BaSrHf2O6 [No. 225]
functional: DFT-PBEsol
volume: 14.0 Å³/atom